Calculated properties

GaAs(100)-(2×2), ending in As dimers with one H each, surface As atom (bonded to H, As and 2 Ga; 0.4 Å below the surface's top heavy atom; one of 4 alike)
functional: HSE06 ΔSCF on r2SCAN+rVV10 geometries
remark: its lab check passed, but had no case like this
core-level As 3d5/2 binding-energy shift (relative to the substrate's own line): 0.80 eV